First-principles data

amorphous form of InGaZnO4, O atom (bonded to 2 In, 1 Ga and 1 Zn; 2.60 Å from the defect) at an O vacancy holding two H (charge 0; as two H on metals; the missing O was bonded to 3 In and 1 Zn; nearest metals Zn at 1.9 Å, In at 2.2 Å, In at 2.2 Å, In at 2.3 Å and Zn at 3.0 Å) by r2SCAN (remark: not checked against measurements; a learned potential made the glass; with the core hole its sign may differ) => initial-state O 1s binding-energy shift (relative to its element's mean in the defect-free film) 0.08 eV, initial-state O 1s binding-energy shift (relative to the same atom without the defect) 0.15 eV
amorphous In-Ga-Zn oxide (In:Ga:Zn = 1:3:2), O atom (bonded to 2 Ga and 1 Zn; to 2 Ga and 2 Zn without the defect; 2.54 Å from the defect) at interstitial H (charge -1; as H on metal; nearest metals Ga at 1.6 Å, Ga at 2.4 Å, Zn at 2.4 Å, Ga at 2.8 Å and Zn at 2.9 Å) by r2SCAN (remark: not checked against measurements; a learned potential made the glass; usually not the lowest form at this charge; includes a lasting rearrangement of the glass; without the cell's charged background, about 0.2 eV higher per unit of positive charge; with the core hole its sign may differ) => initial-state O 1s binding-energy shift (relative to its element's mean in the defect-free film) -0.18 eV, initial-state O 1s binding-energy shift (relative to the same atom without the defect) -0.24 eV
amorphous In-Ga-Zn oxide (In:Ga:Zn = 4:1:1), O atom (bonded to 2 In and 1 Ga; 3.05 Å from the defect) at an O vacancy (charge +2; the missing O was bonded to 2 In and 1 Ga; nearest metals In at 2.1 Å, In at 2.2 Å, Ga at 2.2 Å, In at 3.2 Å and In at 3.9 Å) by r2SCAN (remark: not checked against measurements; a learned potential made the glass; without the cell's charged background, about 0.2 eV higher per unit of positive charge; with the core hole its sign may differ) => initial-state O 1s binding-energy shift (relative to its element's mean in the defect-free film) -0.01 eV, initial-state O 1s binding-energy shift (relative to the same atom without the defect) 0.27 eV
indium gallium oxide (amorphous, 3 In per 1 Ga), O atom (bonded to 1 In and 2 Ga; 3.50 Å from the defect) at interstitial H (charge -1; as a hydroxyl; nearest metals In at 2.4 Å, In at 2.5 Å, In at 2.6 Å, Ga at 2.9 Å and In at 2.9 Å) by r2SCAN (remark: not checked against measurements; a learned potential made the glass; it may ionize in a larger cell; metals trap two of the electrons, and in HSE06 such forms are almost never as stable as charge +1; without the cell's charged background, about 0.2 eV higher per unit of positive charge; with the core hole its sign may differ) => initial-state O 1s binding-energy shift (relative to its element's mean in the defect-free film) -0.40 eV, initial-state O 1s binding-energy shift (relative to the same atom without the defect) -0.12 eV